Crystal; Space group; System; Theory; Remark; Result
Sb₂S₃ (antimony trisulfide); R3̄m; valence-band holes; HSE06+SOC; -; "Seebeck coefficient at 300 K (doping 1e+18 per cm³) 460 μV/K; Seebeck coefficient at 300 K (doping 1e+19 per cm³) 273 μV/K; Seebeck coefficient at 300 K (doping 1e+20 per cm³) 156 μV/K; Seebeck coefficient at 300 K (doping 1e+21 per cm³) 67 μV/K"
BiBr2Cl; C2/m; -; r2SCAN+rVV10; without LO-TO splitting; top optical phonon 213 cm-1
C₄H₇CuNO₅; P2₁/c; -; r2SCAN+rVV10 and HSE06; -; highest polar longitudinal frequency 3467 cm-1
ScSiTe₃; P3̄1m; at 300 K; r2SCAN+rVV10; -; "lattice thermal conductivity 4.8 W/(m K); isotopically pure lattice thermal conductivity 4.9 W/(m K); lattice thermal conductivity in 100 nm grains 2.8 W/(m K); lattice thermal diffusivity 3.8 mm²/s; isochoric heat capacity 1.26 MJ/(m³ K); heat capacity weighted anharmonic linewidth percent of frequency 0.97"